When the surface reaction SiI4_ads → SiI3_ads + I_ads on C54-type TiSi2(131) terminated by both Si and Ti atoms (axis convention a < b < c) is calculated with harmonic transition-state theory on rev-vdW-DF2 (remark: this method missed its lab check on barriers; it probably has a faster way to split; no saddle, as the path falls straight to the products; a reactant or product has no intact minimum), the log₁₀(k_−1/s⁻¹), reverse step, per site with θ = 1 for each reacting adsorbate, T = 300 °C is 0.7.
We ran HISS on the (Au_Si + Te_Si) complex in silicon (net spin moment: 2 μB for charge +1, 1 μB for charge 0) (remark: the spin is unsure; such values missed their lab check) and found that its vertical emission energy for radiative capture of an electron by the defect in charge state +1 is 0.62 eV, its E_abs for electron photoemission to the conduction band from q = 0 (vertical) is 0.97 eV, its vertical emission energy for recombination of a valence band hole with the defect in charge state 0 is 0.45 eV and its vertical valence-band-to-defect transition energy, initial charge +1 is 0.80 eV.
We ran PBEsol+SOC + Landauer transport on the Σ5 (310)[001] symmetric tilt grain boundary in CsCl-type IrAl (remark: the same calculation in r2SCAN missed its lab check on pure metals' clean boundaries) and found that its resistance–area product (RA) is 5.13 fΩ m², its mean electron reflection probability is 61.7 % and its Landauer G/A is 0.1204 ×10¹⁵ S/m².
We ran PBEsol on r²SCAN geometries on an additional scandium atom in the amorphous Si3N4 matrix (q = 0, average of the lowest-energy sites of the cells) (remark: not checked against measurements; a learned potential made the glass; the guest binds to a flaw of the glass in some cells; charge or spin leaves the guest in some cells; the glass settled further in some cells) and found that its solution energy relative to bulk Sc is -1.20 eV and its E_sol vs. isolated Sc atom is -5.73 eV.
We ran LC-ωPBE-D3(BJ)/SMD//B3LYP-D4 on the aqueous cleavage of the Si-O bond of Si((CH2)3NH2)(OH)2-OSiH3 (a cluster model of a low-k film or a silane's monolayer) by water (associative reaction in pure water with 3 more waters included explicitly) (remark: this method missed its lab check; the change with temperature is unreliable) and found that its log10 of the Eyring rate constant per bond (s⁻¹) in pure water at 80 °C is 1.0 and its log10 of the Eyring rate constant per bond (s⁻¹) in pure water at 160 °C is 1.5.
When the band of the Si-H stretch of SiH3 bonded to Si (one mode per cell) at the reacting site after the step SiH4(g) → SiH3* + H* (at the two atoms of one dimer (bare Si and bare Si)) on clean Si0.25Ge0.75(001)-2×1 (2.5 nm² per periodic cell) is calculated with PBEsol (remark: the product may have lower forms), the mean internuclear distance r of the bonds taking part in the stretch is 1.500 Å.
When the gas-phase dissociative electron attachment e⁻ + GeMe3(SiH3) → GeMe2(SiH3) + CH3⁻ is calculated with B2GP-PLYP-D3(BJ)//ωB97X-D3(BJ) (remark: not checked against measurements), the reaction threshold energy from thermochemistry at 0 K is 3.30 eV.
When interstitial oxygen near the interface between amorphous HfO2 and the underlying amorphous In3GaZn2O8 (d = 5.9 Å from interface 1 into a-HfO2, first shell: 2 Hf / 1 O (charge +2), 3 Hf (charge -2)) is calculated with r2SCAN (remark: one site in one model; one charge is only metastable; the glass itself may hold the carrier; includes a wider rearrangement of the stack; the defect moves or rebonds away from this site; not converged with the cell's size; the same calculation in HSE06 missed its lab check), the ε(+2/0) − E_VBM, a-In3GaZn2O8 is -0.61 eV.
We ran RPBE//r²SCAN+rVV10 on the reaction HfCp(NMe2)3 → C11H22HfN3* + H* (by C-H scission; HfCp(NMe2)3 = (cyclopentadienyl)tris(dimethylamido)hafnium) on H-terminated Ru(0001) with one H atom in every fcc hollow (in-plane cell area 1.01 nm²) (remark: r2SCAN+rVV10 missed its lab check on barriers; a lower, reacted state exists) and found that its transition-state energy relative to the adsorbed state is 1.23 eV.
We ran CCSD(T)//ωB97X-D3(BJ) on the gas-phase electron-impact dissociative ionization AuH + e⁻ → Au⁺ + H + 2e⁻ (remark: not checked against measurements) and found that its reaction threshold energy from thermochemistry at 0 K is 12.26 eV.
When an O atom (bonded to 2 In and 1 Zn at 1.89 to 2.18 Å) in amorphous 1:3:2 indium-gallium-zinc oxide (no defects, quench #1) is calculated with r2SCAN (remark: such values missed their lab check; a learned potential made the glass), the ¹⁷O quadrupole coupling constant (C_Q) is -2.12 MHz and the quadrupolar asymmetry is 0.80.
When MoOCl4* + Si* → MoOCl3* + SiCl* over Mo(110) at an Si precoverage of 10.7 per nm² (slab cell with a surface area of 1.12 nm²) is calculated with r²SCAN+rVV10//rev-vdW-DF2 (remark: the same calculation in rev-vdW-DF2 missed its lab check on clean surfaces' barriers; the surface itself rearranges; an adsorbed state may be short-lived; it may split as it lands; a ligand has nearly left the adsorbed molecule; only an estimate, as no saddle converged), the ΔE‡ from the separately adsorbed reactants is 0.68 eV.
We ran ωB97M-V//r²SCAN+rVV10 on the reaction O-SiMe3* + WF6 → O-WF5* + SiMe3F (inhibitor's displacement; following O-H* + SiMe3(NMe2) → O-SiMe3* + HNMe2; the grafted Si is bonded to one O of the surface) on hydroxylated α-cristobalite SiO2(101) with 4.9 single silanols per nm² (in-plane supercell area 1.63 nm²) (remark: not checked against measurements; a higher saddle may lie on the way) and found that its forward reaction barrier from the adsorbed state is 1.64 eV, its ETS − E(separated reactants) is 1.24 eV, its Eb,rev referenced to the adsorbed products is 1.99 eV and its overall energy barrier including desorption (largest rise from any state to a later one) is 1.64 eV.
We ran RPBE//rev-vdW-DF2 on the splitting of surface-bound SiI3OC(CH3)(CHC(CH3)(O)) into surface-bound acac and SiI3 fragments on the RhSi(011) slab terminated by silicon (structure type MnP, cell edges b < a < c) (acac: acetylacetonate) (remark: a lower, chelated state may have been missed; only an estimate, as no saddle converged; a reactant or product has no intact minimum; further bonds break past the saddle) and found that its Ea from the adsorbed reactant is 0.43 eV.
When wurtzite-type GaN with beryllium substituted on 12.5% and tin on 12.5% of the cation sites (fully relaxed Ga36Be6Sn6N48 supercell, one special quasi-random structure) is calculated with r2SCAN (remark: the same calculation in r2SCAN+rVV10 missed its lab check), the ε∞,⊥ is 5.65 and the ε∞,∥ is 5.88.
When gaseous Ru(PMe3)⁻ (doublet, anion of: (trimethylphosphine)ruthenium) is calculated with r²SCAN-D4//ωB97X-D3(BJ), the Eel(quartet) − Eel(doublet) is 0.45 eV.
When N at the coincidence interface of Ru(0001) with N-terminated TiN(111) (substituting on the most open Ru site, one solute atom per 1.01 nm², matched at 16:13 surface cells, rotated by 13.9°, TiN strained by 0.3% and 0.3%) is calculated with r2SCAN (remark: not checked against measurements; an idealized interface, with no sites tried inside the TiN; the solute relaxes over 1 Å off that site), the solute segregation energy, referenced to an interstitial site in bulk Ru (negative values favour segregation) is 1.42 eV.
We ran TASK on near-interface H interstitial in the m-HfO2(001)/a-SiO2 stack (0.6 Å into the monoclinic HfO2 from interface 2, bonded to 1 O at charge +2, bonded to 1 Hf + 1 Si at charge -1) (remark: one site in one model; one charge is only metastable; its depth differs with its charge; the same calculation in HSE06 missed its lab check) and found that its defect level (+2/+1) measured from the valence band edge of monoclinic HfO2 is -0.58 eV.
We ran transition-state theory on ωB97M-V//r²SCAN+rVV10 on the reaction O-H* + HfCl4 → O-HfCl3* + HCl at a full inhibitor layer of bis(dimethylamino)dimethylsilane (bound by SiMe2(NMe2)2 + H* → SiC4H12N* + C2H7N; 2.3 per nm²), less one molecule per cell, on hydroxylated monoclinic ZrO2(-111), with 4.5 bridging OH per nm² (1.33 nm² cell, gas at 10 Pa) (remark: not checked against measurements; with estimated vibrations) and found that its Arrhenius activation energy referenced to the adsorbed state at 250 °C is 1.28 eV, its log10(k/s⁻¹) from the adsorbed state at 250 °C is 0.7, its log10 of the rate constant of the reverse reaction in s⁻¹ at 250 °C is 7.8, its Arrhenius activation energy for product desorption into the gas phase at 250 °C is 0.26 eV, its log10(k_des/s⁻¹) of the gaseous product at 250 °C is 12.7 and its decadic logarithm of the reaction probability per incident molecule at 250 °C is 0.0.
We ran r2SCAN on a Zn atom (bonded to 4 O; 3.32 Å from the defect) at interstitial H (charge +1; as a hydroxyl; nearest metals Zn at 2.5 Å, In at 2.7 Å, Ga at 2.8 Å, Ga at 3.0 Å and In at 3.1 Å) in amorphous 3:1:2 indium-gallium-zinc oxide (remark: such values missed their lab check; a learned potential made the glass; the structure isn't a minimum in HSE06) and found that its ⁶⁷Zn NQCC (C_Q) is 33.6 MHz and its quadrupolar asymmetry is 0.36.
We ran B2GP-PLYP-D3(BJ)//ωB97X-D3(BJ) on the gas-phase dissociative ionization e⁻ + GaMe2(nBu) → GaMe2⁺ + nBu + 2 e⁻ (remark: not checked against measurements) and found that its reaction threshold energy from thermochemistry at 0 K is 8.92 eV.
When gaseous TaEt3 is calculated with PBE0-D3(BJ) (remark: a ground state's spin is unsure), the molecular dipole moment is 0.51 D, the HOMO level is -4.23 eV, the calculated HOMO/LUMO gap, ΔEH-L is 3.65 eV, the vibrational zero-point energy is 490.7 kJ/mol, the S° at T = 298 K is 467 J/(mol K) and the strongest infrared absorption peak, harmonic wavenumber is 3038 cm⁻¹.
We ran r2SCAN on ferroelectric orthorhombic (Pca2_1) Hf0.5Zr0.5O2 with 1.56% uncompensated oxygen vacancies (per O site) ((001) layer, -2% biaxial strain, one quasi-random Hf16Zr16O63 structure, lowest polarization-inversion path found with no constraint on the path, 32 formula units) (remark: not checked against measurements; the path passes a structure below both polar states; a path that begins at a vacancy wasn't tried) and found that its ΔEsw (switching barrier) is 32.1 meV per formula unit.
When an isolated neutral P–Fe atom pair (lowest state found, E(AB) − E(A) − E(B)) is calculated with scalar-relativistic ωB97M-V (remark: not checked against measurements), the interaction energy ΔE_int at 0.2 Å is 7479.1 eV, the interaction energy ΔE_int at 0.25 Å is 4764.8 eV, the interaction energy ΔE_int at 0.3 Å is 3115.0 eV, the interaction energy ΔE_int at 0.35 Å is 2111.7 eV, the interaction energy ΔE_int at 0.4 Å is 1480.3 eV and the interaction energy ΔE_int at 0.45 Å is 1064.2 eV.